Simulation summary

Ta2Mo2O11 (space group R-3m), electrons
functional: HSE06 with spin–orbit coupling
absolute Seebeck coefficient S(T = 600 K) at doping level N = 1e+18 cm⁻³: -566 μV K⁻¹
absolute Seebeck coefficient S(T = 600 K) at doping level N = 1e+19 cm⁻³: -370 μV K⁻¹
absolute Seebeck coefficient S(T = 600 K) at doping level N = 1e+20 cm⁻³: -188 μV K⁻¹
absolute Seebeck coefficient S(T = 600 K) at doping level N = 1e+21 cm⁻³: -82 μV K⁻¹